Simulation summary

Crystal & Case & Functional & Remark & Result \\
\hline
gaseous GaH3(NCMe) & name: (acetonitrile)trihydridogallium & PBE0-D3(BJ)//ωB97X-D3(BJ) & not checked against measurements & vertical ionization potential 9.53 eV; AIE 8.49 eV; adiabatic electron affinity 0.32 eV; vertical detachment energy (VDE) of the anion 1.87 eV \\
gaseous 1,3-C4F6 & name: hexafluoro-1,3-butadiene & r²SCAN-D4//ωB97X-D3(BJ) & this method's mean absolute error is over its lab check's limit & vertical ionization potential 9.49 eV; adiabatic electron affinity 0.59 eV \\
gaseous InMe(OSiMe3) & name: methyl(trimethylsiloxo)indium & B2GP-PLYP-D3(BJ)//ωB97X-D3(BJ) & not checked against measurements & vertical ionization potential 7.47 eV; AIE 6.41 eV; VEA 1.47 eV; adiabatic electron affinity 1.92 eV; vertical detachment energy (VDE) of the anion 2.26 eV \\
gaseous AlEt3 & name: triethylaluminium & CCSD(T)//ωB97X-D3(BJ) & - & vertical ionization potential 9.14 eV; AIE 8.30 eV \\
gaseous Ta(NMe2) & name: (dimethylamido)tantalum & ωB97M-V//ωB97X-D3(BJ) & not checked against measurements; not a one-electron transition, so may not be a spectrum's first strong band & vertical ionization potential 6.73 eV \\
gaseous InBr3 & name: indium tribromide & ωB97M-V//ωB97X-D3(BJ) & not checked against measurements & vertical ionization potential 10.83 eV; AIE 10.18 eV; VEA 1.21 eV; adiabatic electron affinity 2.43 eV; vertical detachment energy (VDE) of the anion 3.38 eV \\
gaseous NH2Br & name: bromoamine & PBE0-D3(BJ)//ωB97X-D3(BJ) & - & vertical ionization potential 9.89 eV \\
gaseous GeMe2 & name: dimethylgermanium & PBE0-D3(BJ)//ωB97X-D3(BJ) & not checked against measurements; a structure keeps a stray imaginary mode & vertical ionization potential 8.16 eV; AIE 7.73 eV; VEA 0.49 eV; adiabatic electron affinity 0.58 eV \\
gaseous GaCl2(OH) & name: dichloro(hydroxo)gallium & CCSD(T)//ωB97X-D3(BJ) & not checked against measurements & vertical ionization potential 12.04 eV; AIE 11.36 eV; VEA 0.29 eV; adiabatic electron affinity 1.46 eV; vertical detachment energy (VDE) of the anion 2.87 eV \\
gaseous NbI5 & name: niobium pentaiodide & ωB97M-V//ωB97X-D3(BJ) & not checked against measurements; includes a large, rough spin-orbit shift & vertical ionization potential 8.70 eV \\
gaseous SiEt(NMe2) & name: (dimethylamido)(ethyl)silicon & ωB97M-V//ωB97X-D3(BJ) & not checked against measurements & vertical ionization potential 7.88 eV; AIE 7.49 eV \\
gaseous WMe3 & name: trimethyltungsten & B2GP-PLYP-D3(BJ)//ωB97X-D3(BJ) & not checked against measurements & vertical ionization potential 7.11 eV; VEA 0.11 eV; adiabatic electron affinity 0.16 eV; vertical detachment energy (VDE) of the anion 0.15 eV \\
gaseous MoCl3Br2 & name: dibromotrichloromolybdenum & PBE0-D3(BJ)//ωB97X-D3(BJ) & not checked against measurements & vertical ionization potential 9.04 eV; VEA 3.64 eV; adiabatic electron affinity 4.16 eV; vertical detachment energy (VDE) of the anion 4.23 eV \\
gaseous CH3Cl & name: chloromethane & B2GP-PLYP-D3(BJ)//ωB97X-D3(BJ) & - & vertical ionization potential 11.27 eV; AIE 11.12 eV \\
gaseous GeF4(PH3) & name: tetrafluoro(phosphine)germanium & ωB97M-V//ωB97X-D3(BJ) & not checked against measurements & vertical ionization potential 11.60 eV; IE_ad (cation made up of loosely associated fragments) 9.64 eV; adiabatic EA with the anion optimized to a complex of weakly interacting fragments 1.60 eV; VDE of the anion (dissociated into weakly bound fragments) 3.90 eV \\
gaseous InBr & name: indium monobromide & ωB97M-V//ωB97X-D3(BJ) & not checked against measurements & vertical ionization potential 9.21 eV; AIE 9.21 eV; VEA 0.41 eV; adiabatic electron affinity 0.54 eV; vertical detachment energy (VDE) of the anion 0.60 eV \\
gaseous SiH3(nBu) & name: butylsilane & PBE0-D3(BJ)//ωB97X-D3(BJ) & not checked against measurements & vertical ionization potential 10.20 eV; AIE 9.32 eV \\
gaseous SeMe & name: methylselenium & B2GP-PLYP-D3(BJ)//ωB97X-D3(BJ) & not checked against measurements & vertical ionization potential 8.83 eV; AIE 8.81 eV; VEA 1.63 eV; adiabatic electron affinity 1.65 eV; vertical detachment energy (VDE) of the anion 1.69 eV \\
gaseous MoO2Me & name: methyldioxomolybdenum & PBE0-D3(BJ)//ωB97X-D3(BJ) & not checked against measurements & vertical ionization potential 8.88 eV; AIE 8.59 eV; VEA 1.41 eV \\
gaseous SnH2(NMe2)2 & name: bis(dimethylamido)dihydridotin & PBE0-D3(BJ)//ωB97X-D3(BJ) & not checked against measurements & vertical ionization potential 7.50 eV; AIE 7.06 eV \\
gaseous IrCl(NH2) & name: amidochloroiridium & PBE0-D3(BJ)//ωB97X-D3(BJ) & not checked against measurements; a ground state's spin is unsure & vertical ionization potential 8.80 eV; AIE 8.65 eV; VEA 1.79 eV; adiabatic electron affinity 2.14 eV \\
gaseous GeH & name: germylidyne radical & r²SCAN-D4//ωB97X-D3(BJ) & not checked against measurements & vertical ionization potential 7.99 eV; AIE 7.99 eV; VEA 1.33 eV; adiabatic electron affinity 1.35 eV; vertical detachment energy (VDE) of the anion 1.34 eV \\
gaseous Rh(Me-amd) & name: (N,N'-dimethylacetamidinato)rhodium & r²SCAN-D4//ωB97X-D3(BJ) & not checked against measurements; a ground state's spin is unsure & vertical ionization potential 6.23 eV; AIE 6.04 eV; adiabatic electron affinity 0.51 eV; vertical detachment energy (VDE) of the anion 0.71 eV \\
gaseous GaMe2(dmae) & name: (2-dimethylaminoethoxo)dimethylgallium & B2GP-PLYP-D3(BJ)//ωB97X-D3(BJ) & not checked against measurements & vertical ionization potential 8.52 eV; AIE 7.88 eV \\
gaseous SiH3(CH2tBu) & name: (neopentyl)silane & PBE0-D3(BJ)//ωB97X-D3(BJ) & not checked against measurements & vertical ionization potential 10.16 eV; AIE 9.25 eV \\
gaseous HfCpBr2 & name: dibromo(cyclopentadienyl)hafnium & PBE0-D3(BJ)//ωB97X-D3(BJ) & not checked against measurements & vertical ionization potential 6.76 eV; AIE 6.67 eV; VEA 0.62 eV \\
gaseous Ir(CO)3 & name: tricarbonyliridium & CCSD(T)//ωB97X-D3(BJ) & not checked against measurements & vertical ionization potential 7.89 eV; AIE 7.60 eV; VEA 1.95 eV; adiabatic electron affinity 2.61 eV; vertical detachment energy (VDE) of the anion 3.49 eV \\
gaseous AlF3(C2H4) & name: (ethylene)trifluoroaluminium & r²SCAN-D4//ωB97X-D3(BJ) & not checked against measurements & vertical ionization potential 11.88 eV; IE_ad (cation made up of loosely associated fragments) 10.41 eV; EA (adiabatic, to the rearranged anion) 1.55 eV; vertical electron detachment energy of the rearranged anion 2.84 eV \\
gaseous Htfac & name: trifluoroacetylacetone (enol) & PBE0-D3(BJ)//ωB97X-D3(BJ) & - & vertical ionization potential 9.91 eV \\
gaseous IrH(PF3)2 & name: hydridobis(trifluorophosphine)iridium & PBE0-D3(BJ)//ωB97X-D3(BJ) & not checked against measurements & vertical ionization potential 8.96 eV; AIE 7.94 eV; VEA 1.45 eV; adiabatic electron affinity 2.12 eV; vertical detachment energy (VDE) of the anion 2.72 eV \\
gaseous Zn(acac)2 & name: bis(acetylacetonato)zinc & PBE0-D3(BJ)//ωB97X-D3(BJ) & not checked against measurements & vertical ionization potential 8.06 eV; AIE 7.90 eV; adiabatic electron affinity 0.12 eV; vertical detachment energy (VDE) of the anion 0.48 eV \\
gaseous MoO2Cl2(NMe3) & name: dichlorodioxo(trimethylamine)molybdenum & PBE0-D3(BJ)//ωB97X-D3(BJ) & not checked against measurements & vertical ionization potential 10.24 eV; IE_ad (cation made up of loosely associated fragments) 8.01 eV; VEA 1.68 eV; adiabatic electron affinity 2.22 eV; vertical detachment energy (VDE) of the anion 2.57 eV \\